the reaction HCOOH* → COOH* + H* on Mo(110) precovered with 1.7 C6H6 per nm², 1.75 nm² cell by rev-vdW-DF2 (remark: this method missed its lab check on clean surfaces' barriers; the barrier may be too high, as the path starts above the reactants' lowest state) → transition-state energy relative to the adsorbed reactant 0.34 eV, ETS − E(separately adsorbed products) 0.83 eV
the reaction CHCH(CH)O* → CHCHO* + CH* on Ir(100) by RPBE//rev-vdW-DF2 → transition-state energy relative to the adsorbed reactant 0.55 eV
CHC* → C2* + H* on Ru(101̄5) already carrying 8.9 × 10¹⁴ O adatoms/cm², surface cell area 1.35 nm² by optB88-vdW//rev-vdW-DF2 (remark: the same calculation in rev-vdW-DF2 missed its lab check on clean surfaces' barriers; the layer rearranges into a higher form than its reference, and a lower one may exist; the search may have missed a lower arrangement of the layer) → transition-state energy relative to the adsorbed reactant 0.95 eV, ETS − E(separately adsorbed products) 0.16 eV, ΔETS relative to the clean surface (gas-phase reference for both) 1.13 eV
reaction Mo((CH3)3CN)(N(CH3)2)2* → Mo(N(CH3)2)2* + (CH3)3CN* on Mo/Si-terminated tetragonal MoSi2(110) by rev-vdW-DF2 (remark: this method missed its lab check) → transition-state energy relative to the adsorbed reactant 1.15 eV
the reaction HCOOH* → HCOO* + H* on Rh(111) precovered with 1.9 (EtCp) per nm², 1.57 nm² cell by RPBE//rev-vdW-DF2 (remark: the reactant is unbound in this method, so this means little) → transition-state energy relative to the adsorbed reactant 0.21 eV
hydrogen loss from adsorbed CH₂NH₂ (CH₂NH₂* → CHNH₂* + H*) on the Ni/Si-terminated NiSi(010) slab with bulk axes b < a < c by rev-vdW-DF2 (remark: this method missed its lab check) → transition-state energy relative to the adsorbed reactant 1.43 eV
reaction Hf(HN(CH3)2)(NH2)(Cp)* → Hf(NH2)(Cp)* + HN(CH3)2* on Hf/N-terminated HfN(100) by rev-vdW-DF2 (remark: this method missed its lab check) → transition-state energy relative to the adsorbed reactant 0.11 eV
reaction tmm* → CH2C(CH)CH2* + H* on Al-terminated Ni2Al3(10-11), tmm: trimethylenemethane by RPBE//rev-vdW-DF2 → transition-state energy relative to the adsorbed reactant 2.03 eV
Al(CH₃CH(CH₂)CH₃)F₂* -> AlF₂* + CH₃CH(CH₂)CH₃* on D023-ZrAl₃(110), Al terminated by r2SCAN+rVV10//rev-vdW-DF2 (remark: the same calculation in rev-vdW-DF2 missed its lab check; the top lies below the separated reactants or products) → transition-state energy relative to the adsorbed reactant 0.58 eV, ETS relative to the gas-phase reactant -1.83 eV
*CH₃N(CH₃)CHCH → *N(CH₃)₂ + *C₂H₂ on the Al-terminated (100) facet of NiAl by RPBE//rev-vdW-DF2 → transition-state energy relative to the adsorbed reactant 0.46 eV
elementary step cyclo[CH(CH₂CH₃)CH₂CH₂CH₂CH₂]* → cyclo[C(CH₂CH₃)CH₂CH₂CH₂CH₂]* + H* on the Al/Ru-terminated RuAl(110) surface by rev-vdW-DF2 (remark: this method missed its lab check) → transition-state energy relative to the adsorbed reactant 0.95 eV, ETS relative to the gas-phase reactant -0.05 eV
SiH₂I₂(a) → SiH₂I(a) + I(a) on CoSi₂(110)-Co/Si by r2SCAN+rVV10//rev-vdW-DF2 (remark: the same calculation in rev-vdW-DF2 missed its lab check; it probably has a faster way to split) → transition-state energy relative to the adsorbed reactant 0.33 eV, ETS relative to the gas-phase reactant -0.73 eV
reaction Al(Me-amd)(C2H5)* → Al(C2H5)* + Me-amd* on Al/Cu-terminated θ-CuAl2(101), Me-amd: N,N'-dimethylacetamidinate by optB88-vdW//rev-vdW-DF2 (remark: the same calculation in rev-vdW-DF2 missed its lab check; DFT didn't follow the whole path) → transition-state energy relative to the adsorbed reactant 0.72 eV